Calculated properties

Cs₂LuGaO₄(011) surface (P1) | r²SCAN | γ_surf: 0.72 J/m^2
CuSbTeSe (Pnma), temperature: 600, bands: hse06, carriers: electrons, doping: 19 | perturbation theory (r2SCAN) | high-frequency dielectric constant ε∞ used in the AMSET calculation: 20.5